Computed values

At the r2SCAN+rVV10, averaged at 300 K level, monoclinic CuSe2Cl (P21/c) shows an average hole effective mass of 1.66 m_e.
At the PBEsol level, trigonal Sn2PdLi2 (P-3m1) shows a magnetic moment per atom of 0.0 μB per atom.
According to r2SCAN, from the optical spectrum, Pd4Se (P-421c) has a Drude plasma frequency of 2.62 eV.
According to r2SCAN+rVV10, monoclinic NbSBr3 (C2) has a formation energy of -1.0 eV/atom.
According to r2SCAN, averaged at 300 K, Zn2SiO4 (I-42d) has an average hole effective mass of 5.18 m_e.
According to r2SCAN, tetragonal Be2AuTi2 (P4/mbm) has a mass density of 7.82 g/cm3, a decomposition energy (negative if stable) of -40 meV per atom, a cohesive energy (E_coh) of 4.45 eV/atom and a total DOS at the Fermi energy of 0.43 per eV per atom.
According to r2SCAN, tetragonal AuCsF4 (I-4m2) has a magnetic moment per atom of 0.0 μB per atom.
According to PBEsol, rhombohedral TaScC2 (R-3m) has an electron-phonon resistivity at room temperature along the direction of highest conductivity of 15.60 micro-ohm cm, an electrical resistivity anisotropy ratio (max/min) of 1.05 and a line resistivity at 8 nm linewidth and 300 K (square cross-section) of 46.8 micro-ohm cm.
According to r2SCAN, orthorhombic LaLiGe2 (Pnma) has a charge-current spin polarization P_j (majority spin positive) of 0.0 %, a lowest intraband plasma frequency over all polarization directions of 1.55 eV, a max. eigenvalue of the ω_p tensor of 2.64 eV, a ρ × λ of 47.2 10⁻¹⁶ Ω m², a ρλ along the best axis of 30.7 10⁻¹⁶ Ω m² and a resistivity–mean free path product along the least favorable axis of 72.3 10⁻¹⁶ Ω m².
According to HSE06, monoclinic Sn2OF2 (C2/m) has a theoretical min. direct gap of 3.43 eV.
At the r2SCAN level, tetragonal RhTbSi3 (I4mm) (remark: 4f moments left out) shows a magnetic moment per atom of 0.0 μB per atom.
At the r2SCAN level, orthorhombic Rh3Fe (Cmmm) shows a charge-current spin polarization P_j (majority spin positive) of 0.0 %, a lowest intraband plasma frequency over all polarization directions of 5.17 eV, a max. eigenvalue of the ω_p tensor of 7.24 eV, a ρ × λ of 6.7 10⁻¹⁶ Ω m², a ρλ along the best axis of 5.0 10⁻¹⁶ Ω m² and a resistivity–mean free path product along the least favorable axis of 8.8 10⁻¹⁶ Ω m².